Simulation summary

## Al–Sb oxidation by H2O2(aq) in AlSb modeled as the Al(OH)2(H2O)-SbH2 cluster, 3 further explicit waters, etchant at 1 mol/L, multistep oxidation
r2SCAN-D4/SMD//B3LYP-D4 results
remark: this method missed its lab check; the change with temperature is unreliable; the metal has fewer neighbors than in many solids, so may react far more easily than its film; the metal may hold too few waters; ωB97M-V's barriers on metals are below measured ones
log10 of the Eyring rate per bond in s⁻¹ (80 °C, 1 mol/L of etchant): 9.2

## aqueous-phase Si–N bond cleavage by H2O in the silicon nitride model cluster Si(NH2)2(OH)-N(SiH3)2, 3 further explicit waters, in pure water, associative path
DLPNO-CCSD(T)/CBS//B3LYP-D4 plus ωB97M-V/SMD solvation results
remark: this method missed its lab check; the change with temperature is unreliable; probably overstates the barrier, as another protonated group would leave first; ωB97M-V's Si-N barriers are far below those from measured etch rates
log10 of the Eyring rate per bond in s⁻¹ (80 °C, in pure water): 0.5
log10 of the Eyring rate per bond in s⁻¹ (160 °C, in pure water): 1.4

## oxidative reaction of CH3C(O)OOH with the Ge–Ge linkage of GeH(GeH3)F–GeH3 (a molecular model of germanium) in aqueous medium, 3 further explicit waters, etchant at 1 mol/L, multistep oxidation
LC-ωPBE-D3(BJ)/SMD//B3LYP-D4 results
remark: this method missed its lab check; the change with temperature is unreliable; ωB97M-V's barriers for Ge and SiGe are far above those from measured etch rates
log10 of the Eyring rate per bond in s⁻¹ (80 °C, 1 mol/L of etchant): -9.5

## the aqueous cleavage of the Si-O bond of Si(OH)3-OSO2OH (a cluster model of SiO2 in sulfuric acid) by acid hydrolysis with H3O⁺, 3 further explicit waters, etchant at 1 mol/L, associative path
ωB97M-V/C-PCM//B3LYP-D4 results
remark: this method missed its lab check; the change with temperature is unreliable; probably too high, as the hydronium must stay beside the bond
log10 of the Eyring rate per bond in s⁻¹ (80 °C, 1 mol/L of etchant): 3.8
log10 of the Eyring rate per bond in s⁻¹ (160 °C, 1 mol/L of etchant): 3.4

## NH3-mediated Si–O bond scission in the SiO2 model cluster Si(OH)3-OSiH3 in water, 3 further explicit waters, etchant at 1 mol/L, associative path
r2SCAN-D4/SMD//B3LYP-D4 results
remark: this method missed its lab check; the change with temperature is unreliable
log10 of the Eyring rate per bond in s⁻¹ (80 °C, 1 mol/L of etchant): -4.0

## Si(OSiH3)2F–OSiH3 + H2O (aqueous Si–O cleavage, SiO2 cluster model), 3 further explicit waters, in pure water, associative path
LC-ωPBE-D3(BJ)/SMD//B3LYP-D4 results
remark: this method missed its lab check; the change with temperature is unreliable
log10 of the Eyring rate per bond in s⁻¹ (80 °C, in pure water): 2.1
log10 of the Eyring rate per bond in s⁻¹ (160 °C, in pure water): 2.2

## oxidative attack of peracetic acid on the Si–Ge bond of SiH3–GeH3 (a cluster mimicking SiGe) in aqueous medium, 3 further explicit waters, etchant at 1 mol/L, one-step oxidation
r2SCAN-D4/SMD//B3LYP-D4 results
remark: this method missed its lab check; the change with temperature is unreliable; ωB97M-V's barriers for Ge and SiGe are far above those from measured etch rates
log10 of the Eyring rate per bond in s⁻¹ (80 °C, 1 mol/L of etchant): 0.6

## breaking of the Ge-Si bond in a cluster model of SiGe, GeF3-SiH3, on reaction with OH⁻ in the aqueous phase, 3 further explicit waters, etchant at 1 mol/L, associative path
PBE0-D3(BJ)/SMD//B3LYP-D4 results
remark: this method missed its lab check; the change with temperature is unreliable; ωB97M-V's barriers for Ge and SiGe are far above those from measured etch rates
log10 of the Eyring rate per bond in s⁻¹ (80 °C, 1 mol/L of etchant): -9.1

## aqueous oxidation of the Si-Si bond of Si(SiH3)(NH2)(OH)-SiH3 (a cluster model of silicon with nitrogen) by H2O2, 3 further explicit waters, etchant at 1 mol/L, multistep oxidation
PBE0-D3(BJ)/SMD//B3LYP-D4 results
remark: this method missed its lab check; the change with temperature is unreliable
log10 of the Eyring rate per bond in s⁻¹ (80 °C, 1 mol/L of etchant): 2.8

## aqueous cleavage of the In-O bond of In(OH)2(H2O)-OGa(OH)2(H2O) (a cluster model of an oxide of In, Ga, Zn or Sn, such as IGZO or ITO) by H3PO4, 3 further explicit waters, etchant at 1 mol/L, a path on which the metal first binds the new group
LC-ωPBE-D3(BJ)/SMD//B3LYP-D4 results
remark: this method missed its lab check; the change with temperature is unreliable; the metal has fewer neighbors than in many solids, so may react far more easily than its film; the metal may hold too few waters; ωB97M-V's barriers on metals are below measured ones; forms with a further bridge, which can be much lower, were left out
log10 of the Eyring rate per bond in s⁻¹ (80 °C, 1 mol/L of etchant): 6.2
log10 of the Eyring rate per bond in s⁻¹ (160 °C, 1 mol/L of etchant): 7.4

## Si-H scission by H2F3⁻ (aq., Si(OSiH3)3-H cluster for native Si oxide), 3 further explicit waters, etchant at 1 mol/L, associative path
PBE0-D3(BJ)/SMD//B3LYP-D4 results
remark: this method missed its lab check; the change with temperature is unreliable; B3LYP-D4 and ωB97M-V disagree, so the saddle may be misplaced
log10 of the Eyring rate per bond in s⁻¹ (80 °C, 1 mol/L of etchant): -2.1

## aqueous cleavage of the Hf-O bond of Hf(OH)3-OZr(OH)3 (a cluster model of doped or mixed HfO2) by HF, 3 further explicit waters, etchant at 1 mol/L, a path on which the metal first binds the new group
LC-ωPBE-D3(BJ)/SMD//B3LYP-D4 results
remark: this method missed its lab check; the change with temperature is unreliable; the metal has fewer neighbors than in many solids, so may react far more easily than its film; the metal may hold too few waters; ωB97M-V's barriers on metals are below measured ones; forms with a further bridge, which can be much lower, were left out
log10 of the Eyring rate per bond in s⁻¹ (80 °C, 1 mol/L of etchant): 1.6

## aqueous cleavage of the Si-O bond of Si(OH)-O at a corner of the prism Si6O9, on the edge between its two triangles, whose other corners bear H (a cluster model of SiO2) by HF with H3O⁺, 3 further explicit waters, etchant at 1 mol/L, its parts already together, associative path
PBE0-D3(BJ)/SMD//B3LYP-D4 results
remark: this method missed its lab check; the change with temperature is unreliable
log10 of the Eyring rate per bond in s⁻¹ (80 °C, 1 mol/L of preassociated etchant): 0.7

## aqueous Si-N acid hydrolysis of Si(NH2)2F-NHSiH3 (SiN cluster model) with H3O⁺, 2 further explicit waters, etchant at 1 mol/L, associative path
LC-ωPBE-D3(BJ)/SMD//B3LYP-D4 results
remark: this method missed its lab check; the change with temperature is unreliable; probably overstates the barrier, as another protonated group would leave first; another path, with a much lower barrier, may be taken instead; ωB97M-V's Si-N barriers are far below those from measured etch rates
log10 of the Eyring rate per bond in s⁻¹ (80 °C, 1 mol/L of etchant): 6.8
log10 of the Eyring rate per bond in s⁻¹ (160 °C, 1 mol/L of etchant): 7.6

## In–O bond rupture upon OH⁻ attack on the In-silicate model compound In(OH)2(H2O)-OSi(OH)3 in aqueous media, 3 further explicit waters, etchant at 1 mol/L, hydrolysis
r2SCAN-D4/SMD//B3LYP-D4 results
remark: this method missed its lab check; the change with temperature is unreliable; the metal has fewer neighbors than in many solids, so may react far more easily than its film; the metal may hold too few waters; ωB97M-V's barriers on metals are below measured ones; forms with a further bridge, which can be much lower, were left out
log10 of the Eyring rate per bond in s⁻¹ (80 °C, 1 mol/L of etchant): 9.1

## the aqueous cleavage of the Si-O bond of Si(OSiH3)2(OH)-OSiH3 (a cluster model of SiO2) by H2F3⁻, 3 further explicit waters, etchant at 1 mol/L, associative path
PBE0-D3(BJ)/SMD//B3LYP-D4 results
remark: this method missed its lab check; the change with temperature is unreliable
log10 of the Eyring rate per bond in s⁻¹ (80 °C, 1 mol/L of etchant): 2.8

## breaking of the Ti-O bond in a cluster model of TiO2, Ti(OH)3-OTi(OH)3, on reaction with OH⁻ in the aqueous phase, 3 further explicit waters, etchant at 1 mol/L, hydrolysis
r2SCAN-D4/SMD//B3LYP-D4 results
remark: this method missed its lab check; the change with temperature is unreliable; the metal has fewer neighbors than in many solids, so may react far more easily than its film; the metal may hold too few waters; ωB97M-V's barriers on metals are below measured ones; forms with a further bridge, which can be much lower, were left out
log10 of the Eyring rate per bond in s⁻¹ (80 °C, 1 mol/L of etchant): 7.4

## reaction of aqueous HF with GeH(SiH3)F-H (a cluster model of SiGe) that breaks the Ge-H bond, 3 further explicit waters, etchant at 1 mol/L, associative path
DLPNO-CCSD(T)/CBS//B3LYP-D4 plus ωB97M-V/SMD solvation results
remark: this method missed its lab check; the change with temperature is unreliable; ωB97M-V's barriers for Ge and SiGe are far above those from measured etch rates
log10 of the Eyring rate per bond in s⁻¹ (80 °C, 1 mol/L of etchant): -10.1

## the aqueous cleavage of the Si-Si bond of SiH(SiH3)2-SiH3 (a cluster model of silicon) by OH⁻, 3 further explicit waters, etchant at 1 mol/L, associative path
r2SCAN-D4/SMD//B3LYP-D4 results
remark: this method missed its lab check; the change with temperature is unreliable
log10 of the Eyring rate per bond in s⁻¹ (80 °C, 1 mol/L of etchant): 1.4

## Si(CH3)(OH)2–OSi(OH)3 + F⁻(aq) (Si–O cleavage, low-k OSG cluster model), 3 further explicit waters, etchant at 1 mol/L, associative path
PBE0-D3(BJ)/SMD//B3LYP-D4 results
remark: this method missed its lab check; the change with temperature is unreliable
log10 of the Eyring rate per bond in s⁻¹ (80 °C, 1 mol/L of etchant): 1.5

## aqueous oxidation of the Si-H bond of Si(AsH2)(SiH3)(OH)-H (a cluster model of silicon with arsenic) by H2O2, 3 further explicit waters, etchant at 1 mol/L, multistep oxidation
ωB97M-V/C-PCM//B3LYP-D4 results
remark: this method missed its lab check; the change with temperature is unreliable
log10 of the Eyring rate per bond in s⁻¹ (80 °C, 1 mol/L of etchant): -8.3

## aqueous-phase reaction of the [BF3-F]⁻ anion with water to break the B-F bond, 3 further explicit waters, in pure water, direct path with no adduct
PBE0-D3(BJ)/SMD//B3LYP-D4 results
remark: this method missed its lab check; the change with temperature is unreliable
log10 of the Eyring rate per bond in s⁻¹ (80 °C, in pure water): -8.8
log10 of the Eyring rate per bond in s⁻¹ (160 °C, in pure water): -5.6

## aqueous oxidation of the Si-Si bond of Si(GeH3)2(OH)-SiH3 (a cluster model of SiGe) by HO2⁻, 3 further explicit waters, etchant at 1 mol/L, multistep oxidation
PBE0-D3(BJ)/SMD//B3LYP-D4 results
remark: this method missed its lab check; the change with temperature is unreliable
log10 of the Eyring rate per bond in s⁻¹ (80 °C, 1 mol/L of etchant): 5.8

## Y silicate Y-O scission by HF with H3O⁺ (aqueous, cluster model Y(OH)2(H2O)-OSi(OH)3), 3 further explicit waters, etchant at 1 mol/L, its parts already together, a path on which the metal first binds the new group
LC-ωPBE-D3(BJ)/SMD//B3LYP-D4 results
remark: this method missed its lab check; the change with temperature is unreliable; the metal has fewer neighbors than in many solids, so may react far more easily than its film; the metal may hold too few waters; ωB97M-V's barriers on metals are below measured ones; forms with a further bridge, which can be much lower, were left out
log10 of the Eyring rate per bond in s⁻¹ (80 °C, 1 mol/L of preassociated etchant): 6.3

## aqueous-phase rupture of the Zr–N linkage in Zr(OH)3-NHZr(OH)3, a molecular model of surface-oxidised zirconium nitride, by water alone, 3 further explicit waters, in pure water, hydrolysis
r2SCAN-D4/SMD//B3LYP-D4 results
remark: this method missed its lab check; the change with temperature is unreliable; rough, as its top isn't a saddle; the metal has fewer neighbors than in many solids, so may react far more easily than its film; the metal may hold too few waters; ωB97M-V's barriers on metals are below measured ones; forms with a further bridge, which can be much lower, were left out
log10 of the Eyring rate per bond in s⁻¹ (80 °C, in pure water): 6.9
log10 of the Eyring rate per bond in s⁻¹ (160 °C, in pure water): 8.3

## the aqueous cleavage of the Si-O bond of Si(CH3)-O at a corner of the cage Si4O6, whose other corners bear H (a cluster model of a low-k organosilicate) by F⁻, 3 further explicit waters, etchant at 1 mol/L, associative path
PBE0-D3(BJ)/SMD//B3LYP-D4 results
remark: this method missed its lab check; the change with temperature is unreliable
log10 of the Eyring rate per bond in s⁻¹ (80 °C, 1 mol/L of etchant): 4.0

## aqueous cleavage of the Sb-O bond of Sb(OH)2-OSb(OH)2 (a cluster model of the native oxide of a III-V compound of Sb) by OH⁻, 3 further explicit waters, etchant at 1 mol/L, associative path
r2SCAN-D4/SMD//B3LYP-D4 results
remark: this method missed its lab check; the change with temperature is unreliable
log10 of the Eyring rate per bond in s⁻¹ (80 °C, 1 mol/L of etchant): 9.2

## the aqueous cleavage of the Si-Si bond of Si(OH)3-SiH3 (a cluster model of silicon) by acid hydrolysis with H3O⁺, 3 further explicit waters, etchant at 1 mol/L, associative path
r2SCAN-D4/SMD//B3LYP-D4 results
remark: this method missed its lab check; the change with temperature is unreliable; probably too high, as the hydronium must stay beside the bond
log10 of the Eyring rate per bond in s⁻¹ (80 °C, 1 mol/L of etchant): -8.8
log10 of the Eyring rate per bond in s⁻¹ (160 °C, 1 mol/L of etchant): -6.6

## HCl-mediated Al–N bond scission in the AlN model cluster Al(OH)2(H2O)-NHAl(OH)2(H2O) in water, 3 further explicit waters, etchant at 1 mol/L, its parts already together, a path on which the metal first binds the new group
PBE0-D3(BJ)/SMD//B3LYP-D4 results
remark: this method missed its lab check; the change with temperature is unreliable; the metal has fewer neighbors than in many solids, so may react far more easily than its film; the metal may hold too few waters; ωB97M-V's barriers on metals are below measured ones; forms with a further bridge, which can be much lower, were left out
log10 of the Eyring rate per bond in s⁻¹ (80 °C, 1 mol/L of preassociated etchant): 5.4

## aqueous cleavage of the Si-O bond of Si(OH)3-OAs(OH)2 (a cluster model of arsenic-doped oxide) by HF with H3O⁺, 3 further explicit waters, etchant at 1 mol/L, its parts already together, associative path
PBE0-D3(BJ)/SMD//B3LYP-D4 results
remark: this method missed its lab check; the change with temperature is unreliable
log10 of the Eyring rate per bond in s⁻¹ (80 °C, 1 mol/L of preassociated etchant): 3.5

## Si–Si cleavage step in silicon wet etching by aqueous HF with H3O⁺ (cluster model Si(SiH3)2(OH)-SiH3), 3 further explicit waters, etchant at 1 mol/L, its parts already together, associative path
LC-ωPBE-D3(BJ)/SMD//B3LYP-D4 results
remark: this method missed its lab check; the change with temperature is unreliable
log10 of the Eyring rate per bond in s⁻¹ (80 °C, 1 mol/L of preassociated etchant): -9.6

## the aqueous cleavage of the In-As bond of In(OH)2(H2O)-AsH2 (a cluster model of InAs) by OH⁻, 3 further explicit waters, etchant at 1 mol/L, hydrolysis
ωB97M-V/C-PCM//B3LYP-D4 results
remark: this method missed its lab check; the change with temperature is unreliable; the metal has fewer neighbors than in many solids, so may react far more easily than its film; the metal may hold too few waters; ωB97M-V's barriers on metals are below measured ones
log10 of the Eyring rate per bond in s⁻¹ (80 °C, 1 mol/L of etchant): -3.5